First-principles data

W2TiMoTe8 (P1) / r2SCAN+rVV10 / density of states N(E) averaged over approximately EF ± 0.4 eV: 0.437 states/eV per atom
orthorhombic magnesium ruthenium silicide MgRuSi4 (Fmmm, no. 69), neutral interstitial Si, 24-atom cell / DFT (r2SCAN) (remark: doubtful: the cell, or its vacuum, may be too small for this result) / density of states N(E) averaged over approximately EF ± 0.4 eV: 0.215 states/eV per atom
BaInGa2Ge (C2), (100) surface, 7.2 Å film / AM05 (remark: doubtful: it includes the strain energy of another functional's geometry) / specific surface energy: 0.5 J/m²
trigonal Zn3MgSSe3(11-20) slab (P3m1, no. 156), 9.9 Å film / v2-sregTM / ionization potential (IP): 6.1 eV
VPO5 (P4/nmm) / DFT-LDA (remark: doubtful: it relaxed to a cell whose proportions differ from the given one's by over 8%) / reciprocal of the direction-averaged inverse hole effective mass: 1.654 m₀
ZrNiAuAl (P-3m1), (10-10) surface, 7.4 Å film / DFT (PBEsol) / density of states N(E) averaged over approximately EF ± 0.2 eV: 0.728 states/eV per atom
Li4Ca3Si2N6 (C2/m), O substituting for N (4-fold site), 1 in 12 / DFT (r2SCAN) / substitution energy E_sub: -0.6 eV
tetragonal Fe-Pt compound FePt2(001) slab (I4/mmm, no. 139), 22.6 Å film / hybrid DFT (HSE06) / theoretical bandgap: 0.0 eV